First-principles data

When MoZrCSi [R3m] is calculated with DFT (PBEsol), the density of states within about 0.2 eV of the Fermi energy is 0.447 states/eV per atom and the mean Fermi speed is 3.268 10⁵ m/s.